Computed values

When the reaction Ru(acac)2(CO)2* → Ru(acac)(CO)2* + acac* on Ru(0001) precovered with 1.9 acac per nm² (1.59 nm² cell, acac: acetylacetonate) is calculated with harmonic transition-state theory on RPBE//rev-vdW-DF2 (remark: a lower path may have been missed; DFT didn't follow the whole path; may be too fast, as any rise to the separated fragments isn't counted; the reactant is unbound in this method, so this means little), the log10 of the forward rate constant in s⁻¹ (200 °C) is 4.7, the log10 of the forward rate constant in s⁻¹ (300 °C) is 6.4 and the log10 of the forward rate constant in s⁻¹ (400 °C) is 7.5.

When splitting of chemisorbed Mo(C6H6) into a molybdenum adatom and adsorbed C6H6 on Mo(110) is calculated with harmonic transition-state theory on rev-vdW-DF2 (remark: this method missed its lab check on barriers), the log10 of the forward rate constant in s⁻¹ (200 °C) is 8.6, the log10 of the forward rate constant in s⁻¹ (300 °C) is 9.4, the log10 of the forward rate constant in s⁻¹ (400 °C) is 10.0 and the log10 of the backward rate constant in s⁻¹ (300 °C, per site at unit coverages) is 9.3.